{"compound": "barium calcium silicide BaCaSi", "space_group": "P4/nmm", "system": "electrons", "method": "HSE06 with spin–orbit coupling", "absolute Seebeck coefficient S(T = 300 K) at doping level N = 1e+18 cm⁻³ [μV/K]": -326, "absolute Seebeck coefficient S(T = 300 K) at doping level N = 1e+19 cm⁻³ [μV/K]": -149, "absolute Seebeck coefficient S(T = 300 K) at doping level N = 1e+20 cm⁻³ [μV/K]": -47}
{"compound": "Mg-Hf-Pd-Bi compound MgHfPd2Bi2", "space_group": "I-42d", "system": "electrons", "method": "HSE06 with spin–orbit coupling", "absolute Seebeck coefficient S(T = 300 K) at doping level N = 1e+18 cm⁻³ [μV/K]": 30, "absolute Seebeck coefficient S(T = 300 K) at doping level N = 1e+19 cm⁻³ [μV/K]": -28, "absolute Seebeck coefficient S(T = 300 K) at doping level N = 1e+20 cm⁻³ [μV/K]": -77, "absolute Seebeck coefficient S(T = 300 K) at doping level N = 1e+21 cm⁻³ [μV/K]": -53}
{"compound": "magnesium zinc phosphide MgZn2P2", "space_group": "P-3m1", "system": "holes", "method": "HSE06 with spin–orbit coupling", "absolute Seebeck coefficient S(T = 300 K) at doping level N = 1e+18 cm⁻³ [μV/K]": 526, "absolute Seebeck coefficient S(T = 300 K) at doping level N = 1e+19 cm⁻³ [μV/K]": 333, "absolute Seebeck coefficient S(T = 300 K) at doping level N = 1e+20 cm⁻³ [μV/K]": 176, "absolute Seebeck coefficient S(T = 300 K) at doping level N = 1e+21 cm⁻³ [μV/K]": 42}
{"compound": "Ba8HfTi7O24", "space_group": "I4mm", "system": "holes", "method": "r²SCAN with spin–orbit coupling", "absolute Seebeck coefficient S(T = 300 K) at doping level N = 1e+18 cm⁻³ [μV/K]": 642, "absolute Seebeck coefficient S(T = 300 K) at doping level N = 1e+19 cm⁻³ [μV/K]": 444, "absolute Seebeck coefficient S(T = 300 K) at doping level N = 1e+20 cm⁻³ [μV/K]": 250, "absolute Seebeck coefficient S(T = 300 K) at doping level N = 1e+21 cm⁻³ [μV/K]": 80}
{"compound": "yttrium rhodium germanide YRhGe2", "space_group": "Immm", "system": "electrons", "method": "r²SCAN with spin–orbit coupling", "remark": "The undoped crystal's own electrons and holes change the coefficient by 10 μV/K or more up to 10²¹ per cm³ at 300 K, up to 10²¹ at 600 K and up to 10²¹ at 900 K, and the second set's often at heavier doping and lower temperature too. Those values hang on the overlap, and on giving electrons and holes the same relaxation time", "absolute Seebeck coefficient S(T = 300 K) at doping level N = 1e+18 cm⁻³ [μV/K]": -3, "absolute Seebeck coefficient S(T = 300 K) at doping level N = 1e+19 cm⁻³ [μV/K]": -3, "absolute Seebeck coefficient S(T = 300 K) at doping level N = 1e+20 cm⁻³ [μV/K]": -3, "absolute Seebeck coefficient S(T = 300 K) at doping level N = 1e+21 cm⁻³ [μV/K]": -4}
{"compound": "InAlP2", "space_group": "P-4m2", "system": "holes", "method": "HSE06 with spin–orbit coupling", "absolute Seebeck coefficient S(T = 300 K) at doping level N = 1e+18 cm⁻³ [μV/K]": 473, "absolute Seebeck coefficient S(T = 300 K) at doping level N = 1e+19 cm⁻³ [μV/K]": 285, "absolute Seebeck coefficient S(T = 300 K) at doping level N = 1e+20 cm⁻³ [μV/K]": 129, "absolute Seebeck coefficient S(T = 300 K) at doping level N = 1e+21 cm⁻³ [μV/K]": 50}
{"compound": "tungsten digermanide", "space_group": "I4/mmm", "system": "electrons", "method": "r²SCAN with spin–orbit coupling", "remark": "The undoped crystal's own electrons and holes change the coefficient by 10 μV/K or more up to 10²¹ per cm³ at 300 K, up to 10²¹ at 600 K and up to 10²¹ at 900 K, and the second set's often at heavier doping and lower temperature too. Those values hang on the overlap, and on giving electrons and holes the same relaxation time. HSE06 gives these bands no gap", "absolute Seebeck coefficient S(T = 300 K) at doping level N = 1e+18 cm⁻³ [μV/K]": -6, "absolute Seebeck coefficient S(T = 300 K) at doping level N = 1e+19 cm⁻³ [μV/K]": -6, "absolute Seebeck coefficient S(T = 300 K) at doping level N = 1e+20 cm⁻³ [μV/K]": -8, "absolute Seebeck coefficient S(T = 300 K) at doping level N = 1e+21 cm⁻³ [μV/K]": -22}
{"compound": "CuAu-ordered Ga0.5Al0.5N", "system": "holes", "method": "r²SCAN with spin–orbit coupling", "absolute Seebeck coefficient S(T = 300 K) at doping level N = 1e+18 cm⁻³ [μV/K]": 622, "absolute Seebeck coefficient S(T = 300 K) at doping level N = 1e+19 cm⁻³ [μV/K]": 425, "absolute Seebeck coefficient S(T = 300 K) at doping level N = 1e+20 cm⁻³ [μV/K]": 237, "absolute Seebeck coefficient S(T = 300 K) at doping level N = 1e+21 cm⁻³ [μV/K]": 103}
{"compound": "strontium hafnate", "space_group": "Cmcm", "system": "holes", "method": "r²SCAN with spin–orbit coupling", "absolute Seebeck coefficient S(T = 300 K) at doping level N = 1e+18 cm⁻³ [μV/K]": 708, "absolute Seebeck coefficient S(T = 300 K) at doping level N = 1e+19 cm⁻³ [μV/K]": 510, "absolute Seebeck coefficient S(T = 300 K) at doping level N = 1e+20 cm⁻³ [μV/K]": 316, "absolute Seebeck coefficient S(T = 300 K) at doping level N = 1e+21 cm⁻³ [μV/K]": 150}
{"compound": "lanthanum beryllate", "space_group": "C2/c", "system": "holes", "method": "HSE06 with spin–orbit coupling", "absolute Seebeck coefficient S(T = 300 K) at doping level N = 1e+18 cm⁻³ [μV/K]": 600, "absolute Seebeck coefficient S(T = 300 K) at doping level N = 1e+19 cm⁻³ [μV/K]": 404, "absolute Seebeck coefficient S(T = 300 K) at doping level N = 1e+20 cm⁻³ [μV/K]": 220, "absolute Seebeck coefficient S(T = 300 K) at doping level N = 1e+21 cm⁻³ [μV/K]": 87}
{"compound": "Ag1 P3 Se6", "space_group": "C2", "system": "electrons", "method": "r²SCAN with spin–orbit coupling", "remark": "The undoped crystal's own electrons and holes change the coefficient by 10 μV/K or more up to 10¹⁸ per cm³ at 900 K, and the second set's often at heavier doping and lower temperature too. Those values hang on the gap, and on giving electrons and holes the same relaxation time. r2SCAN usually makes a gap too narrow. HSE06 gives these bands a gap of 1.38 eV", "absolute Seebeck coefficient S(T = 300 K) at doping level N = 1e+18 cm⁻³ [μV/K]": -479, "absolute Seebeck coefficient S(T = 300 K) at doping level N = 1e+19 cm⁻³ [μV/K]": -288, "absolute Seebeck coefficient S(T = 300 K) at doping level N = 1e+20 cm⁻³ [μV/K]": -133, "absolute Seebeck coefficient S(T = 300 K) at doping level N = 1e+21 cm⁻³ [μV/K]": -47}
{"compound": "indium monosulfide", "space_group": "R-3m", "system": "electrons", "method": "HSE06 with spin–orbit coupling", "absolute Seebeck coefficient S(T = 300 K) at doping level N = 1e+18 cm⁻³ [μV/K]": -278, "absolute Seebeck coefficient S(T = 300 K) at doping level N = 1e+19 cm⁻³ [μV/K]": -110, "absolute Seebeck coefficient S(T = 300 K) at doping level N = 1e+20 cm⁻³ [μV/K]": -29}